DFT results

At the PBEsol level, a neutral vacant S site (site 1 of 2) in CaLa5S8 in No. 82 (28 atoms per supercell) shows a density of states within about 0.4 eV of the Fermi level of 0.526 states/eV per atom.

According to LDA, BaCaCuAl in No. 160 has a density of states within about 0.4 eV of the Fermi level of 0.943 states/eV per atom.

At the r2SCAN level, ZrNiCuAl in No. 187 shows a volume of 14.9 Å³/atom.

According to rVV10, a neutral Cl vacancy in Ag2RhCl6 in R-3 (36-atom cell, from the pure elements) has a defect formation energy of 1.63 eV.

According to HSE06, a Cu substitutional on Mg in Ca2MgNi2 in No. 12 (1/7 substitution) has a density of states within about 0.4 eV of the Fermi level of 0.352 states/eV per atom.

According to r2SCAN, La5Bi4Sb in No. 71 has a lattice constant a of 4.695 Å, a lattice constant b of 6.637 Å, a lattice constant c of 23.46 Å, a density of 7.504 g/cm³, a mean distance to the nearest neighbour of 3.310 Å and a mean distance from La to its 6 nearest neighbours of 3.319 Å.

At the r2SCAN+SOC level, a (110)-oriented surface of WPd3Cu2 in No. 123 (5.9 Å thin film) shows a calculated band gap of 0.00 eV.

At the MACE-MPA-0 (machine-learned potential) level, Fe3Co2Ni3B4 in No. 8 shows a shear modulus (Hill average) of 118.5 GPa, a Young's modulus (Hill average) of 304.7 GPa, a highest zone-centre vibration of the computed cell of 514.8 cm⁻¹, an energy of mixing from Co5Ni3B4 and Fe5Ni3B4 in the Amm2 structure of -5.164 meV/atom, a Poisson's ratio (Hill average) of 0.285 and a longitudinal speed of sound in a polycrystal of 7.067 km/s.

According to PBEsol+D3(BJ), BGO (BGO) (remark: doubtful: it includes the strain energy of another functional's geometry) has an energy of formation of -1.43 eV/atom.

At the HISS level, a (100)-oriented surface of MgLaSn in No. 129 (4.6 Å thin film) (remark: doubtful: it includes the strain energy of another functional's geometry) shows a surface energy of 0.95 J/m2.

According to HSE06+D3(BJ), a neutral S antisite on the Mo site in W3MoS8 in No. 187 (48-atom supercell, referenced to the pure elements) (remark: doubtful: it includes the strain energy of another functional's geometry) has a defect formation energy of 6.47 eV.

At the r2SCAN level, a vanadium substitutional on Hf (site 1 of 2) in HfTa2WC4 in No. 160 (doped with 16.7% vanadium) shows a density of states within about 0.4 eV of the Fermi level of 0.279 states/eV per atom.

According to PBEsol, a S substitutional on N in SrTaNO2 in No. 108 (1/8 substitution) has a substitution energy of 0.20 eV.

At the LDA level, Mg5PbGe6O18 in No. 15 (far configuration) (remark: doubtful: it includes the strain energy of another functional's geometry) shows an interaction energy of the pair (negative for attraction) of -0.147 eV.

According to AM05, a neutral Sb vacancy in Ga4P3Sb in I-42m (32-atom cell) (remark: doubtful) has a net spin moment of the cell of 0.912 μB.

At the PBEsol level, Al5P2Sb3 in No. 160 shows a transverse speed of sound in a polycrystal of 3.024 km/s and an elastic Debye temperature of 340.7 K.

At the HSE06 level, K2TlFeO4 in I-4 (remark: not the ground state) shows a calculated widest gap near the Fermi level of 2.026 eV, a calculated gap between filled and empty levels of 2.026 eV and a largest spin moment on one atom of 4.078 μB.

At the PBEsol level, a (001) film of NiGaO3 (about 9 Å thick ({0001} on the underlying hexagonal axes), with Al for the outermost Ga) shows a mean distance to the nearest neighbour of 1.853 Å, a height between the outermost atoms of 6.665 Å and a distance from a replaced site to the nearest atom of the rest of the film of 1.745 Å.

At the LDA level, a (101)-oriented surface of Mg3AuAg2 in No. 123 (9.3 Å thin film) shows a work function of 3.44 eV.

According to r2SCAN, a (100)-oriented surface of V3Co7 in No. 12 (6.2 Å thin film) (remark: doubtful) has a net moment of 0.30 μB/atom.

According to r2SCAN, HfZrTaNbSn2 in No. 5 has a volume of 21.0 Å³/atom.

At the PBEsol level, a neutral vacant N site (site 2 of 4) in ZrTi2N3 in No. 164 (48-atom supercell, referenced to the pure elements) shows a defect formation energy of 2.81 eV.

At the HSE06 level, Mn substituting for Fe (next to 3 Co, 7 Fe and 4 Ga) in Fe4CoGa2 in R-3m (1 in 16) (remark: doubtful: it includes the strain energy of another functional's geometry) shows a substitution energy of -0.13 eV.

At the PBEsol level, VCrMnGe in No. 216 (remark: doubtful) shows an elastic constant C12 of 181.0 GPa, an elastic constant C44 of 124.3 GPa, a largest spin moment on one atom of 1.311 μB, a Poisson's ratio (Hill average) of 0.315, a longitudinal speed of sound in a polycrystal of 6.577 km/s and a transverse speed of sound in a polycrystal of 3.418 km/s.